Simulation summary

Compound  Symmetry  System  Method  Remark  WF [eV]
AgCu4(101) surface  P4/nmm  10.7 Å thick film  r2SCAN meta-GGA  doubtful: this method may have relaxed the cell to another structure than the given one  4.3
Ti2NbCo3(001) surface  Imma  17.6 Å thick film  MS-PBEl  -  4.1
TaRuGe  P-6m2  (11-20) surface, 4.3 Å film  r2SCAN+rVV10  -  4.6
TiAuAl(110) surface  I4mm  8.3 Å thick film  DFT (PBEsol)  -  4.4
VB3(001) surface  C2/m  16.5 Å thick film  HSE06 hybrid DFT  -  4.4
Ca2FeN2  C2/m  (001) surface, 11.2 Å film  DFT (PBEsol)  not the ground state  1.7
TiTa2Ge6  -  (001) film, ~14 Å slab cut parallel to {0001} of the hexagonal parent structure, with Zr occupying the outermost Ta sites  DFT (PBEsol)  -  3.6
TaPdNiTe3  -  sheet  vdW-DF-cx  -  4.7
CsSmS2(11-20) surface  R-3m  4.2 Å thick film  DFT (PBEsol)  -  4.1
HfPtNiIn  -  (110) film, roughly 9 Å in thickness, outermost In sites occupied by Sn  rMS-RPBEl  -  4.1
Ba2AgCu(010) surface  P21/m  9.3 Å thick film  r2SCAN meta-GGA  -  2.5
Au3Sn2Sb2  C2/m  (110) surface, 4.0 Å film  r2SCAN meta-GGA  -  4.3
Rh5Al  -  (101) film, ~11 Å slab cut parallel to {331} of the cubic parent structure, with Co occupying the outermost Rh sites  HSE06 hybrid DFT  doubtful  4.3
LuFeNO(110) surface  P4/mmm  6.9 Å thick film  DFT (PBEsol)  -  3.0
SnTe5(100) surface  P2/m  11.0 Å thick film  optB86b-vdW  -  5.3
Hf2ZrNi(110) surface  P4/mmm  11.2 Å thick film  HSE12  -  3.7
Pt4AgCu5(101) surface  P4/mmm  5.4 Å thick film  optPBE-vdW  -  5.1
MgCo3Al2  -  (110) film, roughly 8 Å in thickness, outermost Al sites occupied by Ga  DFT (PBEsol)  -  4.5
VW2CN2  P-6m2  (11-20) surface, 7.1 Å film  r2SCAN meta-GGA  -  4.8
Ti5Fe4Ga(101) surface  P4/mmm  11.5 Å thick film  r2SCAN+rVV10  -  3.9
Ta7Mo(11-20) surface  R-3m  11.5 Å thick film  r2SCAN meta-GGA  -  4.8
Mn2FeCo  R3m  (11-20) surface, 4.9 Å film  DFT (PBEsol)  doubtful  4.2
rutile PbO2(110) surface  -  3.5 Å thick film  mTASK  doubtful  6.0
Co5Pd2(001) surface  C2/m  15.1 Å thick film  r2SCAN meta-GGA  -  4.5
D03 Mg3Pr(110) surface  -  5.2 Å thick film  DFT (PBEsol)  -  3.4
ZrAgAl  Cmcm  (100) surface, 9.3 Å film  HSE06 hybrid DFT  -  3.5
Zr2Ni2Sn(100) surface  P42/mnm  7.0 Å thick film  HSEsol  -  3.7
CaCu9Cd2  -  (100) film, roughly 8 Å in thickness, outermost Cd sites occupied by Hg  r2SCAN meta-GGA  -  4.5
La5Zn4Al(101) surface  P4/mmm  10.9 Å thick film  HSE06 hybrid DFT  -  3.1
ScW  P4/nmm  (001) surface, 22.5 Å film  SOGGA  -  3.0
MgPtPd4(010) surface  Cmmm  11.6 Å thick film  r2SCAN meta-GGA  -  4.9
Co5Pd(110) surface  P4/mmm  7.2 Å thick film  MS-B86bl  -  4.3